First-principles data

Q: What does r²SCAN give for a Ti_i center in zinc-blende AlP (F-43m)?
A: The minimum Ti–P interatomic distance in charge state +4 is 2.34 angstrom, the minimum Ti–Al interatomic distance in charge state +2 is 2.56 angstrom and the minimum Ti–Al interatomic distance in charge state +1 is 2.55 angstrom.